Formula	System	Method	Remark	Log10 of the uptake rate on Si3N4 over that on SiO2 (150 °C)	Log10 of the uptake rate on Si3N4 over that on SiO2 (250 °C)	Log10 of the uptake rate on Si3N4 over that on SiO2 (350 °C)
amorphous Si3N4 with NH2 and NH site densities of 4.3 and 4.3 nm⁻², respectively, vs. amorphous SiO2 with an OH site density of 4.1 nm⁻²	initial uptake of bis(cyclopentadienyl)dimethylhafnium with no inhibitor, precursor pressure at the surface 10 Pa	transition-state theory on r2SCAN+rVV10 (no better than guessing on published processes)	this method missed its lab check on sticking probabilities; first steps on ideal surfaces, not a film's selectivity; one patch of a glass that a learned potential made; the slab has a lower form; this approach missed its lab check on selectivity	-8.1	-7.9	-7.4